Simulation summary

| Crystal | Space group | System | Method | Calculated min. direct gap [eV] |
|---|---|---|---|---|
| Cd2Mg2S3Se | Pmm2 | at 2 GPa | sX-LDA | 2.443 |